Calculated properties

SrAlP in Pnma by DFT (r2SCAN) -> interband ε2 (0.5 eV) 19, interband ε2 (0.75 eV) 8.4, interband ε2 (1 eV) 4.4, interband ε2 (1.25 eV) 3.9, interband ε2 (1.5 eV) 3.7, interband ε2 (2 eV) 8.7